DFT results

[r2SCAN+rVV10] CoSn (0001)/gold (111), lattice match 2: work of separation per unit area = 2.44 J m-2, minimum interfacial distance = 2.67 Å, contact potential difference = -0.617 eV
[r2SCAN+rVV10] ζ-Fe2N-structured divanadium carbide (110) with a niobium (110) overlayer: interface separation energy = 4.62 J m-2, work of adhesion (lesser of the work of separation and twice the metal surface energy) = 4.62 J m-2, contact angle θ = 30.2 °, interfacial distance = 1.59 Å
[r2SCAN+rVV10] magnesium bromide (0001)/gallium arsenide (111)A, lattice match 2: work of separation per unit area = 0.254 J m-2, minimum interfacial distance = 3.30 Å, dipole-induced potential shift at the interface = -0.491 eV
[r2SCAN+rVV10 with HSE06 band edges] cobalt disilicide (111) on rhombohedral molybdenum disulfide (0001) (remark: this method failed a lab check: a barrier's change between two metals on one substrate): ΦBn = 0.696 eV, ΦBp = 0.715 eV
[r2SCAN+rVV10] P63/mcm Hf5Si3(10-10) on I-42m Cu2HgGeS4(001) (remark: this method failed a lab check: work of separation): work of separation per unit area = 3.24 J m-2
[r2SCAN+rVV10] aluminum (100)/molybdenum diphosphide (010): work of separation per unit area = 1.60 J m-2, minimum interfacial distance = 2.36 Å, contact potential difference = -0.635 eV
[r2SCAN+rVV10] thorium(IV) phosphide (100)/copper aluminum ditelluride (001), lattice match 2: work of separation per unit area = 1.18 J m-2, minimum interfacial distance = 2.29 Å, dipole-induced potential shift at the interface = -2.43 eV
[r2SCAN+rVV10] platinum (100)/triiron silicide (110), lattice match 3: work of separation per unit area = 5.23 J m-2, minimum interfacial distance = 2.45 Å, contact potential difference = 1.03 eV
[r2SCAN+rVV10 with HSE06 band edges] PtTeSe on SnSe2: conduction band offset of PtTeSe with respect to SnSe2 = 0.560 eV
[r2SCAN+rVV10] Ca3SiO (110)/titanium dioxide (110) (P4_2/mnm): work of separation per unit area = 1.56 J m-2, minimum interfacial distance = 2.24 Å, dipole-induced potential shift at the interface = -2.18 eV
[r2SCAN+rVV10] hexagonal lanthanum (0001)/boron arsenide (111)A, lattice match 3: minimum interfacial distance = 2.66 Å, dipole-induced potential shift at the interface = -1.50 eV
[r2SCAN+rVV10 with HSE06 band edges] dicalcium silicate (010) on a tetragonal zirconia (100) substrate: valence band offset of Ca2SiO4 with respect to ZrO2 = -0.574 eV, conduction band offset of Ca2SiO4 with respect to ZrO2 = -0.336 eV
[r2SCAN+rVV10 with HSE06 band edges] Fm-3m NiO(100) on I41/amd BaCu2O2(001): valence band offset of NiO with respect to BaCu2O2 = -0.380 eV, conduction band offset of NiO with respect to BaCu2O2 = 1.66 eV
[r2SCAN+rVV10] silicon (100)/barium tungstate (001): work of separation per unit area = 0.927 J m-2, minimum interfacial distance = 1.77 Å, dipole-induced potential shift at the interface = 1.47 eV
[r2SCAN+rVV10] chromium dioxide (100)/strontium selenide (100) (remark: this method failed a lab check: work of separation): work of separation per unit area = 0.940 J m-2
[r2SCAN+rVV10] CuAl (001)/indium monoselenide (0001) (P-6m2) (remark: this method failed a lab check: work of separation): work of separation per unit area = 0.715 J m-2
[r2SCAN+rVV10 with HSE06 band edges] Pmc21 ScAlN2(010) [wurtzite (10-10)] on Fm-3m CdF2(111): valence band offset of ScAlN2 with respect to CdF2 = 3.43 eV, conduction band offset of ScAlN2 with respect to CdF2 = 2.41 eV
[r2SCAN+rVV10] silicon (111)/titanium dioxide (110) (P4_2/mnm): minimum interfacial distance = 1.69 Å
[r2SCAN+rVV10 with HSE06 band edges] P63mc CdS(10-10) on C2/m As2Te3(100): valence band offset of CdS with respect to As2Te3 = -1.19 eV, conduction band offset of CdS with respect to As2Te3 = 0.341 eV
[r2SCAN+rVV10] P63/mmc Ru(10-10) on Cmc21 SrBi2Ta2O9(110) (remark: this method failed a lab check: work of separation): work of separation per unit area = 1.60 J m-2
[r2SCAN+rVV10 with HSE06 band edges] aluminum (100) on lutetium pyrosilicate (110) (remark: this method failed a lab check: a barrier's change between two metals on one substrate): ΦBn = 1.35 eV, ΦBp = 5.37 eV
[r2SCAN+rVV10 with HSE06 band edges] aluminum tantalate (010) on a beryllium oxide (11-20) substrate: valence band offset of AlTaO4 with respect to BeO = 0.263 eV, conduction band offset of AlTaO4 with respect to BeO = -4.35 eV
[r2SCAN+rVV10 with HSE06 band edges] CuBSe2 (110) on a GST (0001) substrate: valence band offset of CuBSe2 with respect to Ge2Sb2Te5 = -0.873 eV, conduction band offset of CuBSe2 with respect to Ge2Sb2Te5 = 1.14 eV
[r2SCAN+rVV10] thallium(I) oxide (0001)/barium stannate (100): work of separation per unit area = 0.710 J m-2, minimum interfacial distance = 2.69 Å, dipole-induced potential shift at the interface = -0.239 eV